Calculated properties

1. Nb7S12F (P31m): r²SCAN+rVV10 E_form -1.4 eV/atom
2. TcV2 (Cmmm, No. 65): r2SCAN E_form -0.4 eV/atom
3. GaInI3 (P21/c, No. 14): r²SCAN+rVV10 E_form -0.5 eV/atom
4. BiAl2Ti3 (P4/nmm, No. 129): r2SCAN E_form -0.2 eV/atom
5. Be31La2Si2 (P-6, No. 174): r2SCAN E_form 0.0 eV/atom
6. CdMgPb2Te2O12 (P-3, No. 147): r²SCAN+rVV10 E_form -1.3 eV/atom
7. GaInBiLaO6 (Pc, No. 7): HSE06 E_form -2.0 eV/atom
8. CuP2O6 (P2/c, No. 13): HSE06 E_form -1.9 eV/atom
9. AgTaMoS4 (P2/m): r²SCAN+rVV10 E_form -0.9 eV/atom
10. Ta4B2C3 (P-6m2, No. 187): r2SCAN E_form -0.6 eV/atom
11. Al2ScLuO6 (Pmc21, No. 26): r2SCAN E_form -3.6 eV/atom
12. Ba3GeO (Pnma, No. 62): r2SCAN E_form -1.5 eV/atom
13. Ti29S30 (Cm, No. 8): PBEsol E_form -1.6 eV/atom
14. Nb2GeC MAX phase (P63/mmc, No. 194): r²SCAN+rVV10 E_form -0.6 eV/atom
15. Sr7H12Br2 (P-6): r2SCAN E_form -0.9 eV/atom
16. Al2SiO5 (C2/c): HSE06 E_form -3.0 eV/atom; vs lab value: Al2SiO5 (sillimanite, Pnma): formation enthalpy = -2587.8 kJ/mol (298 K)